Computed values

[rev-vdW-DF2] step MoO2Br2* + Si* → MoO2Br* + SiBr* on Mo5Si3(110) with Si termination (remark: this method missed its lab check): activation barrier from reactants adsorbed at infinite separation = 0.97 eV
[r2SCAN+rVV10//rev-vdW-DF2] the reaction ZrI4* + AlH2* → AlH2I* + ZrI3* on Al-terminated D023-ZrAl3(110) (remark: the same calculation in rev-vdW-DF2 missed its lab check): activation barrier from reactants adsorbed at infinite separation = 1.02 eV
[rev-vdW-DF2] reaction NH* + O* → OH* + N* on Al/Cu-terminated η2-CuAl(001) (axes b < c < a) (remark: this method missed its lab check): activation barrier from reactants adsorbed at infinite separation = 1.40 eV
[optB88-vdW//rev-vdW-DF2] elementary step NH2(ads) + O(ads) → NH(ads) + OH(ads) on the Al-terminated (10-11) surface of Ni2Al3 (remark: the same calculation in rev-vdW-DF2 missed its lab check): activation barrier from reactants adsorbed at infinite separation = 1.18 eV
[r2SCAN+rVV10//rev-vdW-DF2] surface step AlH(CH3)2* + RuF5* → AlH(CH3)2F* + RuF4* on the Al/Ru-terminated (110) face of RuAl (remark: the same calculation in rev-vdW-DF2 missed its lab check; close to its periodic image, so may depend on the cell's size; only an estimate, as no saddle converged; the slab's lower magnetic state isn't used): activation barrier from reactants adsorbed at infinite separation = 0.85 eV
[RPBE//rev-vdW-DF2] reaction Cu(Me-amd)* + H* → Cu* + HMe-amd* on Al/Cu-terminated θ-CuAl2(101), HMe-amd: N,N'-dimethylacetamidine, Me-amd: N,N'-dimethylacetamidinate: activation barrier from reactants adsorbed at infinite separation = 1.28 eV
[optB88-vdW//rev-vdW-DF2] reaction H2* + Cl* → HCl* + H* on Ru/Si-terminated CsCl-type RuSi(110) precovered with 8.2 Cl per nm², cell cross-section 0.97 nm^2 (remark: the same calculation in rev-vdW-DF2 missed its lab check on clean surfaces' barriers; the layer rearranges into a higher form than its reference, and a lower one may exist; the surface itself rearranges; the layer has a lower arrangement that the search missed; the search may have missed a lower arrangement of the layer): activation barrier from reactants adsorbed at infinite separation = 1.05 eV
[r2SCAN+rVV10//rev-vdW-DF2] Ta(CH3O)5(NH2)_ad + H_ad → Ta(CH3O)4(NH2)_ad + CH3OH_ad on TaN(10-11) (ε phase, N-terminated) (remark: the same calculation in rev-vdW-DF2 missed its lab check): activation barrier from reactants adsorbed at infinite separation = 2.21 eV
[RPBE//rev-vdW-DF2] the reaction IrF6* + Al* → IrF5* + AlF* on Al/Ir-terminated IrAl(110) precovered with 3.9 Al per nm², 1.02 nm² cell (remark: an adsorbed state may be short-lived; it may split as it lands; the saddle is mainly another motion than the bond's breaking; further bonds break past the saddle): activation barrier from reactants adsorbed at infinite separation = 0.36 eV
[optB88-vdW//rev-vdW-DF2] MoI4* + Si* → MoI3* + SiI* step on Si-terminated tetragonal MoSi2(112) bearing a Si precoverage of 16.9 atoms per nm², cell cross-section 1.24 nm^2 (remark: the same calculation in rev-vdW-DF2 missed its lab check on clean surfaces' barriers; the surface itself rearranges; the layer rearranges into a lower form than its reference; the layer has a lower arrangement that the search missed; the barrier may be too high, as the path starts above the reactants' lowest state): activation barrier from reactants adsorbed at infinite separation = 1.24 eV
[r2SCAN+rVV10//rev-vdW-DF2] surface reaction BF* + H* → HF* + B* on the Ir(100) surface (remark: the same calculation in rev-vdW-DF2 missed its lab check): activation barrier from reactants adsorbed at infinite separation = 2.09 eV
[r2SCAN+rVV10//rev-vdW-DF2] Ti(CH3)2* + H* -> Ti(CH3)* + CH4* on Si/Ti-terminated C54 TiSi2 (131) (lattice parameters a < b < c) (remark: the same calculation in rev-vdW-DF2 missed its lab check; the saddle is only one stage's, and another may be higher; DFT didn't follow the whole path): activation barrier from reactants adsorbed at infinite separation = 1.47 eV